DFT results

* Pt3Cu2 (P-3m1, trigonal): MS0 mean atomic volume 14 Å3/atom
* InGa4P3Sb2 (R3m, rhombohedral): r2SCAN+D3(BJ)-ATM mean atomic volume 24 Å3/atom
* GaAl3P2Bi2 (R3m, rhombohedral), +1.5% biaxial strain in the (0001) plane: r2SCAN+SOC mean atomic volume 26 Å3/atom
* La5YAu4Ga2 (I4mm, tetragonal): r2SCAN+SOC mean atomic volume 26 Å3/atom